DFT results

Crystal	Case	Functional	Remark	Result
H/4H-SiC(0001) (one H on every first-layer Si)	reaction Si-H* + BuSH → Si-SBu* + H2 (BuSH = butanethiol), supercell area 0.98 nm², p_gas = 10 Pa	transition-state theory on optB88-vdW//r2SCAN+rVV10	r2SCAN+rVV10 missed its lab check on sticking probabilities; on the hexagonally stacked one of this polytype's two terraces	Arrhenius activation energy for reaction from the adsorbed state (250 °C) 2.18 eV; log10 of the rate constant from the adsorbed state in s⁻¹ at 250 °C -9.2; log10(k_rev/s⁻¹) at 250 °C -13.4; log10 of the reaction probability at 250 °C -21.8
Ge–O bond cleavage in Ge(OH)₃-OSi(OH)₃ (a cluster model of SiGe oxide) by H₃PO₄ in aqueous solution	microsolvated by 3 extra waters, 1 mol/L etchant, associative route, not the most favorable path found	LC-ωPBE-D3(BJ)/SMD//B3LYP-D4	this method missed its lab check	ΔG‡(25 °C, largest rise from reactants or any earlier minimum) 40.1 kJ mol⁻¹
one H2O molecule incorporated in a-Ga₂O₃ (intact or as two OH groups)	at a site beside a void where it rests at charge 0 as a whole molecule, with O bonded to Ga at 2.20 Å, Fermi level at the conduction band minimum, against water vapour	HSE06 hybrid DFT	a learned potential made the glass; not checked against measurements, and a related check on crystals missed; without dispersion; one site in one model	formation energy at charge 0 -0.03 eV
Cd-doped polar orthorhombic Hf₀.₅Zr₀.₅O₂ (Pca2₁) with Cd on 9.38% of cation sites and charge-compensating vacancies on 4.69% of O sites	relaxed lattice parameters and positions (zero stress), one Zr₁₅Hf₁₄Cd₃O₆₁ SQS, no configurational averaging	HSE06 hybrid DFT	not checked against measurements; the polar phase is strongly distorted; a more distorted form of the stress-free polar phase is lower	calculated bandgap (counting any defect levels) 4.9 eV